| crystal | space group | case | method | remark | result |
|---|---|---|---|---|---|
| reaction Ta(NH2)Cp2* → TaCp2(NH)* + H* on N-terminated ε-TaN(10-11) | - | - | rev-vdW-DF2 | this method puts whole depositions too far uphill | reaction energy (each species adsorbed separately) -1.53 eV |
| pristine Ni(111) | - | ordered monolayer of the carboxylic acid C7H5F9O2 (R-COOH → RCOO* + ½ H2, R = 1H,1H,2H,2H-perfluorohexyl), 1-molecule cell, 2.4 molecules/nm² | rev-vdW-DF2 | not checked against measurements | reaction energy per molecule (from the uncoated surface and the gas, negative if favourable) -1.26 eV; reaction energy per area (from the uncoated surface and the gas, negative if favourable) -3.0 eV/nm²; work function of the uncoated surface 5.36 eV |
| amorphous Si₂N₂O surface with 1.7 NH₂/nm², 3.4 OH/nm² and 3.4 NH/nm² | - | etch step (*NH)(*O)SiF2 + HCl(g) → (*O)SiClF2···*NH2 (HCl adding across the Si-N back bond; once the site has reacted with 1 HF), starting coordination of the Si site: 2 F at 1.58, 1.60 Å + 1 O at 1.62 Å + 1 N at 1.68 Å, A_cell = 1.18 nm² | rev-vdW-DF2//r²SCAN+rVV10 | not checked against measurements; a proton is already shared or passed in the adsorbed state; one patch of a glass that a learned potential made; one site of one small amorphous model; the surface is metastable, as it has a lower form | adsorption energy before reaction (negative if bound) -0.89 eV |
| beta-gallium oxide | C2/m, no. 12 | P_O center, O site type: 3 × Ga at mean 1.91 Å, spin polarization 1 μB at q = 0 and 0 μB at q = -1 | r²SCAN | one charge is never the lowest (negative U); the host also self-traps holes; such barriers missed their lab check, and real ones can be far lower | classical capture barrier from the configuration-coordinate curves (hole capture at charge -1) 0.36 eV; Marcus capture barrier (hole capture at charge -1) 0.22 eV |
| amorphous InGaZnO4 (cooled at 270 K/ps) | - | O atom (neighbours Zn at 1.99 Å (which has 4 O), In at 2.03 Å (4 O), In at 2.09 Å (6 O)), defect-free, quenched sample 7, 1 eV broadening, energy scale calibrated to ZnO's measured peak | r²SCAN with a full core hole | such values missed their lab check; a learned potential made the glass | onset of the O K-edge absorption (where the cross-section reaches 0.25 Mb) 530.94 eV; centroid of the O K-edge absorption (over 528 to 548 eV) 538.02 eV; peak energy of the O K-edge absorption (1st of 3 peaks) 533.1 eV; peak energy of the O K-edge absorption (2nd of 3 peaks) 535.7 eV; peak energy of the O K-edge absorption (3rd of 3 peaks) 538.1 eV |
| the gas-phase protolysis Hf(N(CH3)2)3Cp + N2H4 → Hf(N(CH3)2)3(NH2NH) + CpH | - | - | ωB97X-D3(BJ) | - | reaction entropy at 298 K and 1 bar 29.1 J/(mol K); zero-point contribution to the reaction enthalpy -7.4 kJ/mol |
| H loss from adsorbed SiH₃N(CH₃)₂ to give SiH₂N(CH₃)₂* and H* on the Ni/Si termination of NiSi(111) after preadsorption of 6.9 Cl atoms nm⁻² | - | surface cell area 1.16 nm² | rev-vdW-DF2 | this method missed its lab check on clean surfaces' barriers; the surface itself rearranges; the layer rearranges into a higher form than its reference, and a lower one may exist; the clean surface's value is doubtful; it binds differently on the clean surface | energy of the transition state less that on the clean surface, both relative to the gas 1.38 eV |
| amorphous In-Ga-Zn oxide (In:Ga:Zn = 2:1:3) | - | Zn atom (bonded to 4 O; 3.55 Å from the defect) at an O vacancy holding one H (charge +1; as H on metal; the missing O was bonded to 3 In; nearest metals In at 2.1 Å, In at 2.2 Å, In at 2.6 Å, Ga at 2.7 Å and Ga at 3.2 Å) | r²SCAN | not checked against measurements; a learned potential made the glass; without the cell's charged background, about 0.2 eV higher per unit of positive charge; with the core hole its sign may differ | initial-state Zn 1s binding-energy shift (relative to its element's mean in the defect-free film) 0.31 eV; initial-state Zn 1s binding-energy shift (relative to the same atom without the defect) 0.11 eV |
| cubic ZrN (zirconium nitride) | Fm3̄m, no. 225 | under (110)[001] shear, all other stress components relaxed | r²SCAN | past the first instability in r2SCAN | lowest phonon frequency (over a small supercell's wavevectors without the translations, negative if imaginary, at 35% shear strain) -0.62 THz; lowest phonon frequency (over a small supercell's wavevectors without the translations, negative if imaginary, at 38.5% shear strain) -2.22 THz |
| Si0.5Ge0.5(100), with OH on each dimer's Si and H on its Ge, on alternate sides of the row | - | etch step (*Ge)2(*GeH)Si(OH) + H2O(g) → (*Ge)2Si(OH)2 + *GeH2 (H2O breaking the Si-Ge dimer bond), at the Si that starts bonded to O at 1.66, Ge at 2.39, Ge at 2.39 and Ge at 2.46 Å, whose 2.46 Å bond breaks, 1.22 nm² cell | r²SCAN+rVV10 | not checked against measurements; one random arrangement of the alloy | adsorption energy before reaction (negative if bound) -0.61 eV; reaction energy (from the separated reactants to the product) -0.98 eV; reaction energy (from the separated reactants to the product, at the best site found) -1.07 eV |
| anatase titanium dioxide | - | Arᵢ center, most stable configuration on the diffusion path | r²SCAN | a rival form or path lies close; not checked against measurements | lowest principal value of the elastic dipole (positive if it expands the crystal) (charge 0) 11.8 eV; middle principal value of the elastic dipole (positive if it expands the crystal) (charge 0) 12.8 eV; highest principal value of the elastic dipole (positive if it expands the crystal) (charge 0) 15.5 eV |
| amorphous oxide with a metal composition of In:Ga:Zn = 1:3:6 | - | O atom (bonded to 2 Ga and 1 Zn; 2.96 Å from the defect) at an O vacancy with one H 3.7 Å away (charge -1; as H on metal; the missing O was bonded to 1 Ga and 3 Zn; the metals nearest to the vacant site are Ga at 1.3 Å, Ga at 1.7 Å, Zn at 2.3 Å, Zn at 3.3 Å and Zn at 3.4 Å) | r²SCAN | such values missed their lab check; a learned potential made the glass; metals trap two of the electrons, and in HSE06 such forms are almost never as stable as charge +1; the sign means little, as η is near 1 | quadrupole coupling C_Q of ¹⁷O 3.23 MHz; field-gradient asymmetry η 0.93 |